DFT results

compound  case  functional  remark  result
neutral F atom interacting with a neutral Co atom in vacuum  lowest state found, impact parameter b = 0, vs. E_cm  scalar-relativistic CCSD(T)  not checked against measurements  distance of closest approach (at 1 eV) 1.310 Å; distance of closest approach (at 3 eV) 1.260 Å; distance of closest approach (at 10 eV) 1.149 Å; distance of closest approach (at 30 eV) 0.989 Å; distance of closest approach (at 100 eV) 0.764 Å; distance of closest approach (at 300 eV) 0.567 Å
an isolated pair of neutral P and Tl atoms  lowest electronic state found, head-on collision, by centre-of-mass energy  scalar-relativistic ωB97M-V  not checked against measurements; lacks spin-orbit coupling, which matters here  distance of closest approach (at 1 eV) 1.932 Å; distance of closest approach (at 3 eV) 1.798 Å; distance of closest approach (at 10 eV) 1.588 Å; distance of closest approach (at 30 eV) 1.352 Å; distance of closest approach (at 100 eV) 1.074 Å